Calculated properties

CCSD(T)//ωB97X-D3(BJ) run on dissociative electron capture by gaseous MgClBr to give MgBr⁻ and atomic chlorine (remark: not checked against measurements) finished: 0 K thermochemical threshold energy = 3.05 eV
r2SCAN+rVV10//rev-vdW-DF2 run on reaction Ir(EtCp)(cod)(g) + 9/4 CH3OH(g) → Ir(s) + 15/2 C2H4(g) + 9/4 CO(g), cod: 1,5-cyclooctadiene (remark: this method missed its lab check, putting depositions too far uphill) finished: electronic reaction energy ΔEr = 6.38 eV, thermodynamic driving force as ΔG of reaction at 200 °C, each gas at 1 bar = 0.37 eV, thermodynamic driving force as ΔG of reaction at 300 °C, each gas at 1 bar = -0.74 eV, thermodynamic driving force as ΔG of reaction at 400 °C, each gas at 1 bar = -1.84 eV
HSE run on Ir_W in free-standing monolayer 2H-WS2 (remark: a hybrid suits the metal reservoir poorly; not checked against measurements) finished: ΔEf(q = 0) with μ_Ir from fcc Ir and μ_W from bcc W = 4.19 eV
RPBE//rev-vdW-DF2 run on Si(CH3)2 adsorbed on Al-terminated theta-CuAl2(001) (remark: the same calculation in rev-vdW-DF2 missed its lab check) finished: formation energy relative to CH4(g), SiH4(g) and H2(g) = 0.67 eV
B2GP-PLYP-D3(BJ)//ωB97X-D3(BJ) run on gas-phase ion-pair formation e⁻ + Se(NEtMe)(OH) → Se(NEtMe)⁺ + OH⁻ + e⁻ (remark: not checked against measurements) finished: 0 K thermochemical threshold energy = 8.29 eV
HSE run on 3C-carborundum, complex of a Si monovacancy and a C monovacancy, 3C polytype, charge +1, spin 3/2, about C3v symmetry, nucleus: Si with 4 C at 1.88 to 1.89 Å, 4.61 Å from the atom with the most spin, mean of 6 alike (remark: a state with opposed spins is lower; not HSE06's ground state; the isotropic part lacks core polarization) finished: ²⁹Si HFC Axx (principal value of smallest magnitude) = -1.62 MHz, intermediate-magnitude principal value of the ²⁹Si hyperfine tensor = -1.68 MHz, ²⁹Si HF tensor principal value Aii (largest in magnitude) = -2.98 MHz
ωB97M-V//ωB97X-D3(BJ) run on ion-pair production in the gas phase (e + Ni(CO)2(OH2) → H2O⁺ + Ni(CO)2⁻ + e) (remark: not checked against measurements; the double hybrid and the other functionals disagree) finished: 0 K thermochemical threshold energy = 12.51 eV
r²SCAN run on amorphous In-Ga-Zn-O (In:Ga:Zn = 3:1:1), O atom (bonded to 1 In, 1 Ga and 1 Zn; 2.98 Å from the defect) at an O vacancy holding two H (charge +2; as one H on metal and a hydroxyl; the missing O was bonded to 3 In; nearest metals In at 1.8 Å, In at 2.5 Å, In at 2.7 Å, Zn at 3.3 Å and In at 3.5 Å) (remark: such values missed their lab check; a learned potential made the glass) finished: ¹⁷O QCC (C_Q) = 3.13 MHz, asymmetry ηQ of the quadrupole coupling tensor = 0.58